Within SevenNet-0 (machine-learned potential), intermetallic Zr₂Mo₃Al (space group No. 166) is found to have a formation energy from the elements of -0.31 eV/atom.
AsBi5 (space group Cm) was studied in r2SCAN+D3(BJ), where its mass per unit volume equals 9.027 g/cc, its mean nearest-neighbour distance equals 2.900 angstrom, its lattice parameter a equals 12.40 angstrom, its b equals 4.327 angstrom, its c equals 8.642 angstrom and its conventional-cell β equals 117.3 deg.
Within r2SCAN+rVV10, CoAsS₄ (space group No. 12) is found to have a formation energy from the elements of -0.36 eV/atom.
indium monosulfide (space group No. 160) was studied in r2SCAN+D3(BJ), where its frequency of the lowest Γ-point optical mode (negative values denote imaginary frequencies) equals 47.66 cm⁻¹, its Tr(κ_L)/3 at 300 K equals 11.89 W m⁻¹ K⁻¹, its κ_ph(300 K) perpendicular to the c axis equals 16.79 W m⁻¹ K⁻¹, its c-axis component of the lattice thermal conductivity tensor at 300 K equals 2.081 W m⁻¹ K⁻¹ and its isotropic average of the lattice thermal conductivity tensor at 300 K in the absence of isotopic disorder equals 11.99 W m⁻¹ K⁻¹.